Simulation summary

Compound; Space group; System; Method; Remark; Result
MgCd2O3; P3m1; -; RPBE; -; average electron effective mass 0.13 m0
GeBi2Sb2Te7; P3m1; +2.25% shear strain between [1-100] and [0001]; HSE06@PBE; doubtful: the step to a band edge, which was taken from another method's bands, may not hold here; calculated electronic band gap 0.45 eV
ZrTaTe4; P2/m; on the lattice of TaPtTe4; PBE+D3(BJ); -; "⟨dNN⟩ 2.801 Å; mean bond length between the Zr site and its 6 nearest neighbours 2.868 Å"
NbSiC2; P3m1; +2.4% biaxial strain in the (11-20) plane, other dimensions held; PET-OMat-S (machine-learned potential); -; "elastic strain energy 19.95 meV per atom; half-trace of the in-plane stress tensor (compression negative) 10.19 GPa"
SnSSe; -; sheet; PBE; -; calculated electronic band gap 0.96 eV
In2TeSe; R3m; -; PBE+D3(BJ); -; "G_Hill 13.32 GPa; Young's modulus E in the Hill approximation 33.95 GPa; elastic constant C11 54.79 GPa; elastic constant C12 16.44 GPa; elastic constant C13 14.57 GPa; elastic constant C33 32.75 GPa"
Ge2Ni2O5; P-3m1; -; LDA; -; "density of states within about 0.2 eV of the Fermi energy 0.734 states/eV per atom; spin polarisation in the vicinity of the Fermi level -26.17 %; largest on-site spin moment 0.842 Bohr magnetons"
MgB2TiO6; R-3; -; GW (G0W0@PBE); -; calculated min. direct gap 5.092 eV
ordered In0.75Al0.25As; Cm; +2% uniaxial strain along [100], other dimensions held; PBE; -; "elastic strain energy 3.114 meV per atom; tension-positive uniaxial stress 1.974 GPa"
NiPtFeMn; Pmmm; +0.5% biaxial strain in the (001) plane; PET-OMat-S (machine-learned potential); -; "elastic strain energy 0.417 meV per atom; half-trace of the in-plane stress tensor (compression negative) 0.977 GPa"
Hf4C3N; R-3m; +1% biaxial strain in the (0001) plane, other dimensions held; r2SCAN; -; calculated electronic band gap 0.00 eV
Pt3Ti3Ge2Si; P3m1; -; PBE; -; "lattice parameter a 4.212 Å; c 10.33 Å; mass density 9.440 g/cm³; ⟨dNN⟩ 2.561 Å; distance from platinum to the closest atom in its first coordination shell 2.526 Å; distance from platinum to the furthest atom in its first coordination sphere 2.623 Å"